First-principles data

Sn2CdTeS2 (space group Cmcm) / OFR2 (remark: doubtful: it includes the strain energy of another functional's geometry) / energy of mixing from Sn2CdS3 and Sn2CdTe3 in the I4/mmm structure: 60.04 meV/atom